{"formula": "Co1 Ge1 Pt1", "sg": "No. 11", "xc": "DFT (r2SCAN)", "plasma frequency [eV]": 4.48, "rms Fermi velocity [×10⁵ m/s]": 4.73, "resistivity times mean free path [×10⁻¹⁶ Ω m²]": 14.7, "lowest plasma frequency [eV]": 3.84, "highest plasma frequency [eV]": 5.09, "resistivity times mean free path along best axis [×10⁻¹⁶ Ω m²]": 12.1}
{"formula": "Cs3Er3US8", "sg": "R-3m", "xc": "r2SCAN+rVV10", "electrons per atom (filled shells, Cs 5p)": 6.0, "band centre from the valence band top (filled shells, Cs 5p) [eV]": -9.10, "electrons per atom (filled shells, Er 5d)": 1.8, "electrons per atom (filled shells, U 6d)": 2.4, "electrons per atom (filled shells, U 5f)": 2.8, "band centre from the valence band top (filled shells, U 5f) [eV]": -0.78}
{"formula": "F3 H8 Mn1 N2 O4 S1", "sg": "No. 14", "xc": "r2SCAN+U+rVV10", "calculated least direct gap [eV]": 2.26}
{"formula": "Bi1 Cl6 K1 V1", "sg": "No. 163", "xc": "hybrid DFT (HSE06)", "sizes of the largest moments within atomic spheres (V) [μB]": 2.51}